DFT results

MACE-MPA-0 (machine-learned potential) predicts that TaAlO4 [P-1, no. 2] (ordered P-1 structure with 71% unlike-atom pairs) has a heat of formation of -3.1 eV atom⁻¹.